At the DFT-r2SCAN level, MgCo8 [I4/mmm] shows a single-crystal elastic constant C11 of 311 GPa, a single-crystal elastic constant C12 of 62.8 GPa, a single-crystal elastic constant C13 of 144 GPa, a single-crystal elastic constant C33 of 242 GPa, a single-crystal elastic constant C44 of 128 GPa and a single-crystal elastic constant C66 of 37.5 GPa.

According to DFT-r2SCAN, Sc₃MnGa₂ [Cmmm, orthorhombic] has a single-crystal elastic constant C11 of 152 GPa, a single-crystal elastic constant C12 of 16.6 GPa, a single-crystal elastic constant C13 of 69.3 GPa, a single-crystal elastic constant C22 of 155 GPa, a single-crystal elastic constant C23 of 63.8 GPa and a single-crystal elastic constant C33 of 100 GPa.

At the DFT-r2SCAN level, AgBi₂InS₅ [Cmc2₁, orthorhombic] shows a single-crystal elastic constant C44 of 14.7 GPa, a single-crystal elastic constant C55 of 9.8 GPa and a single-crystal elastic constant C66 of 12.8 GPa.

At the DFT-r2SCAN level, VNi₆Sn [P4/mmm, tetragonal] shows a single-crystal elastic constant C11 of 301 GPa, a single-crystal elastic constant C12 of 160 GPa, a single-crystal elastic constant C13 of 166 GPa, a single-crystal elastic constant C33 of 284 GPa, a single-crystal elastic constant C44 of 113 GPa and a single-crystal elastic constant C66 of 129 GPa.

According to DFT-r2SCAN, PtAg₄Au [C2/m, monoclinic] has a single-crystal elastic constant C11 of 185 GPa, a single-crystal elastic constant C12 of 116 GPa, a single-crystal elastic constant C13 of 98.6 GPa, a single-crystal elastic constant C22 of 162 GPa, a single-crystal elastic constant C23 of 115 GPa and a single-crystal elastic constant C33 of 192 GPa.

According to r2SCAN+U, Zn3Ni2Mn4O12 [C2/c] has a single-crystal elastic constant C46 of 2.7 GPa.

According to DFT-r2SCAN, Ti2AuZn [P4/mmm] has a single-crystal elastic constant C11 of 171 GPa, a single-crystal elastic constant C12 of 109 GPa, a single-crystal elastic constant C13 of 114 GPa, a single-crystal elastic constant C33 of 196 GPa, a single-crystal elastic constant C44 of 95.2 GPa and a single-crystal elastic constant C66 of 71.5 GPa.

At the DFT-r2SCAN level, open-framework silicon (Si24) shows a single-crystal elastic constant C44 of 65.3 GPa, a single-crystal elastic constant C55 of 46.5 GPa and a single-crystal elastic constant C66 of 65.5 GPa.

At the r2SCAN+U level, Mn5Fe(PO4)6 [P1] shows a single-crystal elastic constant C24 of 1.5 GPa, a single-crystal elastic constant C25 of 8.3 GPa, a single-crystal elastic constant C26 of 8.6 GPa, a single-crystal elastic constant C34 of 3.1 GPa, a single-crystal elastic constant C35 of 11.8 GPa and a single-crystal elastic constant C36 of 0.9 GPa.

At the r2SCAN+rVV10 level, Au3F8 [P21/c] shows a single-crystal elastic constant C46 of -3.2 GPa.

According to r2SCAN+U, Mn3Fe2Ge3O12 [Ia-3d] has a single-crystal elastic constant C11 of 229 GPa, a single-crystal elastic constant C12 of 103 GPa and a single-crystal elastic constant C44 of 55.3 GPa.

At the DFT-r2SCAN level, Sr₂CaAg [Pnma, orthorhombic] shows a single-crystal elastic constant C44 of 4.9 GPa, a single-crystal elastic constant C55 of 12.6 GPa and a single-crystal elastic constant C66 of 11.2 GPa.

According to r2SCAN+rVV10, ZnInSb2 [I-42d] has a single-crystal elastic constant C11 of 52.7 GPa, a single-crystal elastic constant C12 of 45.5 GPa, a single-crystal elastic constant C13 of 46.7 GPa, a single-crystal elastic constant C33 of 52.8 GPa, a single-crystal elastic constant C44 of 11.8 GPa and a single-crystal elastic constant C66 of 7.2 GPa.

At the DFT-r2SCAN level, ordered TiIn₀.₂Al₀.₈ [P4/mmm, tetragonal] shows a single-crystal elastic constant C11 of 210 GPa, a single-crystal elastic constant C12 of 59.5 GPa, a single-crystal elastic constant C13 of 89.2 GPa, a single-crystal elastic constant C33 of 167 GPa, a single-crystal elastic constant C44 of 110 GPa and a single-crystal elastic constant C66 of 47.3 GPa.

According to DFT-r2SCAN, KCu₂(SO₄)₂(OH)₂ [C2/m, monoclinic] has a single-crystal elastic constant C44 of 31.6 GPa, a single-crystal elastic constant C55 of 26.2 GPa, a single-crystal elastic constant C66 of 22.0 GPa, a single-crystal elastic constant C15 of 12.4 GPa, a single-crystal elastic constant C25 of 10.7 GPa and a single-crystal elastic constant C35 of 7.0 GPa.

According to DFT-r2SCAN, SmCu₂Ge₂ [I4/mmm, tetragonal] has a single-crystal elastic constant C11 of 196 GPa, a single-crystal elastic constant C12 of 53.6 GPa, a single-crystal elastic constant C13 of 77.3 GPa, a single-crystal elastic constant C33 of 179 GPa, a single-crystal elastic constant C44 of 69.2 GPa and a single-crystal elastic constant C66 of 54.8 GPa.

According to DFT-r2SCAN, ordered RhGa₀.₅Al₀.₅ [Fm3̄m, cubic] has a single-crystal elastic constant C11 of 329 GPa, a single-crystal elastic constant C12 of 160 GPa and a single-crystal elastic constant C44 of 108 GPa.

According to DFT-r2SCAN, Mg₂Pt₃O₈ [R3̄m, rhombohedral] has a single-crystal elastic constant C11 of 263 GPa, a single-crystal elastic constant C12 of 105 GPa, a single-crystal elastic constant C13 of 85.0 GPa, a single-crystal elastic constant C33 of 235 GPa, a single-crystal elastic constant C44 of 16.8 GPa and a single-crystal elastic constant C14 of -0.6 GPa.

According to DFT-r2SCAN, Na₃NpO₄(OH)₂·2H₂O [P2₁/c, monoclinic] has a single-crystal elastic constant C44 of 13.5 GPa, a single-crystal elastic constant C55 of 17.3 GPa, a single-crystal elastic constant C66 of 11.8 GPa, a single-crystal elastic constant C15 of -1.9 GPa, a single-crystal elastic constant C25 of -2.7 GPa and a single-crystal elastic constant C35 of -7.8 GPa.

According to DFT-r2SCAN, CaYIn [P6₃/mmc, hexagonal] has a single-crystal elastic constant C11 of 94.3 GPa, a single-crystal elastic constant C12 of 37.0 GPa, a single-crystal elastic constant C13 of 17.4 GPa, a single-crystal elastic constant C33 of 80.8 GPa and a single-crystal elastic constant C44 of 34.4 GPa.

At the DFT-r2SCAN level, Sc(HPO₄)(H₂PO₄)·H₂O [P2₁/c, monoclinic] shows a single-crystal elastic constant C46 of -0.2 GPa.

At the DFT-r2SCAN level, ZrCoRuAl [F4̄3m, cubic] shows a single-crystal elastic constant C11 of 319 GPa, a single-crystal elastic constant C12 of 89.3 GPa and a single-crystal elastic constant C44 of 104 GPa.

At the DFT-r2SCAN level, Pr2Co2Al [Immm] shows a single-crystal elastic constant C11 of 116 GPa, a single-crystal elastic constant C12 of 53.7 GPa, a single-crystal elastic constant C13 of 47.6 GPa, a single-crystal elastic constant C22 of 107 GPa, a single-crystal elastic constant C23 of 55.7 GPa and a single-crystal elastic constant C33 of 93.2 GPa.

According to DFT-r2SCAN, Ca2Rh5ZnP2 [P4/mbm] has a single-crystal elastic constant C11 of 190 GPa, a single-crystal elastic constant C12 of 109 GPa, a single-crystal elastic constant C13 of 102 GPa, a single-crystal elastic constant C33 of 244 GPa, a single-crystal elastic constant C44 of 66.7 GPa and a single-crystal elastic constant C66 of 71.2 GPa.

According to DFT-r2SCAN, SrAg₃Al₂ [Cmcm, orthorhombic] has a single-crystal elastic constant C44 of 40.1 GPa, a single-crystal elastic constant C55 of 25.5 GPa and a single-crystal elastic constant C66 of 17.0 GPa.

At the DFT-r2SCAN level, TbMoO₄Br [P1̄, triclinic] shows a single-crystal elastic constant C11 of 104 GPa, a single-crystal elastic constant C12 of 15.8 GPa, a single-crystal elastic constant C13 of 43.2 GPa, a single-crystal elastic constant C22 of 129 GPa, a single-crystal elastic constant C23 of 21.4 GPa and a single-crystal elastic constant C33 of 119 GPa.

According to DFT-r2SCAN, Gd₂CoGe₂ [C2/m, monoclinic] has a single-crystal elastic constant C11 of 138 GPa, a single-crystal elastic constant C12 of 60.6 GPa, a single-crystal elastic constant C13 of 38.7 GPa, a single-crystal elastic constant C22 of 172 GPa, a single-crystal elastic constant C23 of 42.0 GPa and a single-crystal elastic constant C33 of 170 GPa.

At the DFT-r2SCAN level, Na₂BeGeO₄ [P2₁/c, monoclinic] shows a single-crystal elastic constant C44 of 46.9 GPa, a single-crystal elastic constant C55 of 55.7 GPa, a single-crystal elastic constant C66 of 57.1 GPa, a single-crystal elastic constant C15 of 3.5 GPa, a single-crystal elastic constant C25 of -5.0 GPa and a single-crystal elastic constant C35 of 8.0 GPa.

At the DFT-r2SCAN level, HfTiMoAu [P4mm, tetragonal] shows a single-crystal elastic constant C11 of 253 GPa, a single-crystal elastic constant C12 of 131 GPa, a single-crystal elastic constant C13 of 122 GPa, a single-crystal elastic constant C33 of 225 GPa, a single-crystal elastic constant C44 of 40.0 GPa and a single-crystal elastic constant C66 of 40.4 GPa.

At the DFT-r2SCAN level, FeNi₃P₂ [Ibam, orthorhombic] shows a single-crystal elastic constant C11 of 305 GPa, a single-crystal elastic constant C12 of 140 GPa, a single-crystal elastic constant C13 of 130 GPa, a single-crystal elastic constant C22 of 405 GPa, a single-crystal elastic constant C23 of 158 GPa and a single-crystal elastic constant C33 of 294 GPa.

At the r2SCAN+rVV10 level, BaSnBi₂ [Cmcm, orthorhombic] shows a single-crystal elastic constant C11 of 43.5 GPa, a single-crystal elastic constant C12 of 30.4 GPa, a single-crystal elastic constant C13 of 37.6 GPa, a single-crystal elastic constant C22 of 58.7 GPa, a single-crystal elastic constant C23 of 28.3 GPa and a single-crystal elastic constant C33 of 54.5 GPa.

According to DFT-r2SCAN, Mg₂Rh₂In [Immm, orthorhombic] has a single-crystal elastic constant C11 of 192 GPa, a single-crystal elastic constant C12 of 115 GPa, a single-crystal elastic constant C13 of 63.6 GPa, a single-crystal elastic constant C22 of 219 GPa, a single-crystal elastic constant C23 of 57.4 GPa and a single-crystal elastic constant C33 of 106 GPa.